Computed values

compound  symmetry  system  method  remark  compression modulus [GPa]  expt.
MnSnNSb  P3m1  -  MACE-MPA-0 (machine-learned potential)  -  47  -
ordered Sr0.5Ca0.5O  R-3m  at p = 4 GPa  PET-MAD-S 1.6 (machine-learned potential)  -  108  -
intermetallic HoPtBi  P42/mmc  -  SevenNet-0 (machine-learned potential)  -  91  -
intermetallic FeMnPdNi  Pmmm  -  MACE-MPA-0 (machine-learned potential)  -  150  -
MgHfAgTl  F-43m  -  PET-OMat-S (machine-learned potential)  -  75  -
W  Fm-3m  -  GFN1-xTB (tight binding)  doubtful: the cell is unstable against strain in DFT  287  W (bcc, Im-3m): bulk modulus = 323 GPa
B6AsSb5  P3m1  -  LDA  -  115  -
intermetallic PdCd  P-6m2  -  r2SCAN  -  115  -
vanadium nitride (V2N)  I41/amd  -  SevenNet-l3i5 (machine-learned potential)  -  268  -
SiGe  P-6m2  -  PET-MAD-S 1.6 (machine-learned potential)  -  77  -
Pb3CdSSe3  R3m  -  PBE  -  52  -
ordered VSe0.5S0.5  Imm2  -  PET-MAD-S 1.6 (machine-learned potential)  -  147  -
cesium gold copper oxide (Cs2AuCuO2)  C2/m  -  PBEsol  -  20  -
Ti2SiGe  Pmma  -  PBEsol  -  116  -
potassium cadmium chloride (K3Cd2Cl7)  I4/mmm  -  PET-OMat-S (machine-learned potential)  -  23  -
hafnium zirconium vanadium oxide (Hf2ZrVO8)  C2/m  -  MACE-MPA-0 (machine-learned potential)  -  241  -